Simulation summary

Al4N3As (Pmm2, No. 25) by r²SCAN → density of states N(E) averaged over approximately EF ± 0.2 eV 0.101 states/eV per atom
WYMgCaO6 (Cm, No. 8) by HSE → density of states N(E) averaged over approximately EF ± 0.2 eV 0.239 states/eV per atom
BiCsN (C2/m, No. 12), -1% (010) biaxial strain by r²SCAN+SOC → density of states N(E) averaged over approximately EF ± 0.2 eV 0.524 states/eV per atom, strain energy per atom 0.376 meV per atom, mean in-plane stress σ∥ (positive = tensile) -0.189 GPa
CuPtSb (F-43m) by DFT-LDA → density of states N(E) averaged over approximately EF ± 0.2 eV 0.446 states/eV per atom, average vF 9.046 10⁵ m/s, Drude plasma energy ħω_p averaged over directions 7.241 eV, directionally averaged resistivity–mean free path product 8.480 10⁻¹⁶ Ω m²